Simulation summary

Calculations on one N2 molecule in WO$_3$ glass (energetically preferred site in one glass model, centered 3.02 Å from the nearest atom of the unperturbed network, closest approach N–W at 2.62 Å) with r2SCAN+rVV10 (remark: not checked against measurements; a learned potential made the glass; its cells are open ones, with large voids) yield a solution energy (from the free gas, negative if bound) of -0.40 eV and a zero-point correction to the solution energy of 0.04 eV.

Calculations on Mn on Ti's site in TiB2 (space group P6/mmm) with r2SCAN (remark: not checked against measurements; may not be converged with the cell's size) yield a solution energy (against bulk Mn and bulk Ti) of 2.95 eV.

With optB86b-vdW on r2SCAN geometries, we obtain for interstitial Mg in Ti5Si3 (space group P63/mcm) (remark: not checked against measurements) a solution energy (against bulk Mg) of 2.58 eV.

Calculations on Ge substituting for Ir in IrSi (space group Pnma) (element-rich limits at μ$_i$ = μ$_i$(pure element) or where a vacancy formation energy reaches zero, other compounds neglected) with optB86b-vdW on r2SCAN geometries (remark: not checked against measurements) yield a solution energy (Ir-rich, Ge from bulk Ge) of 1.84 eV and a solution energy (Si-rich, Ge from bulk Ge) of 0.54 eV.

With RPBE on rescaled r2SCAN geometries, we obtain for the V_Ti–O complex in Ti$_2$CN (space group I4$_1$/amd) (O coordinated to 5 Ti, host C displaced off-site, vacancy formation energy included, O from H$_2$O releasing H$_2$, removed Ti referenced to elemental Ti) (remark: not checked against measurements) a solution energy (without zero-point energy) of 4.46 eV and a solution energy (with zero-point energy from r2SCAN) of 4.24 eV.

Calculations on Nb substituting for Si in TiSi$_2$ (space group Cmcm) (most favorable crystallographically distinct site) with r2SCAN (remark: not checked against measurements) yield a solution energy (against bulk Nb and bulk Si) of 0.95 eV.

Calculations on O trapped at a vacancy of V in VSi2 (space group P6222) (O next to 3 Si, including the vacancy's formation, O taken from H2O with release of H2, removed V referred to the pure element) with RPBE on rescaled r2SCAN geometries (remark: not checked against measurements) yield a solution energy (without zero-point energy) of 4.19 eV and a solution energy (with zero-point energy from r2SCAN) of 3.98 eV.

Calculations on Na substituting for Al in Al$_3$Ru$_2$ (space group I4/mmm) (most favorable crystallographically distinct site) with RPBE on r2SCAN geometries (remark: not checked against measurements) yield a solution energy (against bulk Na and bulk Al) of 3.57 eV.

With RPBE on rescaled r2SCAN geometries, we obtain for the V_B–Cl complex in ZrB$_2$ (space group P6/mmm) (Cl coordinated by 3 B and 6 Zr, vacancy formation energy included, Cl from HCl releasing H$_2$, removed B referenced to elemental B) (remark: not checked against measurements) a solution energy (without zero-point energy) of 8.90 eV and a solution energy (with zero-point energy from r2SCAN) of 8.90 eV.

With DD-PBE0 on r2SCAN geometries, we obtain for Rh_i in amorphous MgSiO$_3$ (net charge +1, Fermi energy at midgap, cell average over ground-state sites) (remark: not checked against measurements; a learned potential made the glass; the glass settled further in some cells) a solution energy (against a free Rh atom) of -2.59 eV.

With r2SCAN, we obtain for In substituting for N in Ta$_2$N (space group P-31m) (most favorable crystallographically distinct site) (remark: not checked against measurements) a solution energy (against bulk In and N2) of 10.44 eV.

Calculations on Y substituting for Ru in TiRu (space group Pm-3m) with RPBE on r2SCAN geometries (remark: not checked against measurements; may not be converged with the cell's size) yield a solution energy (against bulk Y and bulk Ru) of 4.22 eV.

Calculations on Ge substituting for C in HfC (space group Fm-3m) with r2SCAN (remark: not checked against measurements) yield a solution energy (against bulk Ge and diamond) of 3.54 eV.

Calculations on Na substituting for Si in Mo$_3$Si (space group Pm-3n) with RPBE on r2SCAN geometries (remark: not checked against measurements) yield a solution energy (against bulk Na and bulk Si) of 4.76 eV.

With r2SCAN, we obtain for Sn substituting for C in Ti$_3$SiC$_2$ (space group P6$_3$/mmc) (remark: not checked against measurements) a solution energy (against bulk Sn and diamond) of 7.40 eV.

With r2SCAN, we obtain for Pt_i in amorphous Ti$_{47}$N$_{33}$O$_{20}$ (relaxed from the largest voids, site-averaged) (remark: not checked against measurements; a learned potential made the glass; the glass settled further at some sites) a solution energy (against bulk Pt) of 0.45 eV.

Calculations on In on Si's site in RhSi (space group Pnma) (rich limits set by the pure elements or spontaneous vacancies, ignoring other compounds) with PBEsol on r2SCAN geometries (remark: not checked against measurements) yield a solution energy (Rh-rich, In from bulk In) of 0.28 eV and a solution energy (Si-rich, In from bulk In) of 2.05 eV.

Calculations on one Kr atom in GeS$_2$ glass (energetically preferred site in one glass model, centered 2.97 Å from the nearest atom of the unperturbed network, closest approach Kr–S at 3.50 Å) with rev-vdW-DF2 on r2SCAN+rVV10 geometries (remark: not checked against measurements; a learned potential made the glass) yield a solution energy (from the free gas, negative if bound) of -0.04 eV.

With r2SCAN on r2SCAN+rVV10 geometries, we obtain for one N2 molecule in Nb$_2$O$_5$ glass (energetically preferred site in one glass model, centered 2.4 Å from the nearest atom of the unperturbed network, closest approach N–O at 2.61 Å) (remark: not checked against measurements; a learned potential made the glass) a solution energy (from the free gas, negative if bound) of 0.27 eV.

With RPBE on rescaled r2SCAN geometries, we obtain for the V_Nb–F complex in Nb$_4$N$_3$ (space group I4/mmm) (minimum-energy V_Nb site, F neighbors: 5 Nb + 12 N, incl. E$_f$(V_Nb), μ_F from F$_2$(g), μ_Nb from elemental Nb) (remark: not checked against measurements) a solution energy (without zero-point energy) of -1.16 eV and a solution energy (with zero-point energy from r2SCAN) of -1.15 eV.

With RPBE on r2SCAN geometries, we obtain for Zn on C's site in Mo2C (space group Pbcn) (remark: not checked against measurements) a solution energy (against bulk Zn and diamond) of 4.87 eV.

Calculations on Si on Al's site in IrAl (space group Pm-3m) with r2SCAN (remark: not checked against measurements; the ideal crystal is unstable in this method) yield a solution energy (against bulk Si and bulk Al) of 1.64 eV.

Calculations on Y substituting for Ru in AlRu (space group Pm-3m) with PBEsol on r2SCAN geometries (remark: not checked against measurements) yield a solution energy (against bulk Y and bulk Ru) of 1.55 eV.

Calculations on the Br interstitial in Ta (space group Im-3m) (lowest-energy site, Br coordinated by 6 Ta, relative to gas-phase Br$_2$) with r2SCAN (remark: not checked against measurements) yield a solution energy (without zero-point energy) of 3.74 eV and a solution energy (with zero-point energy) of 3.78 eV.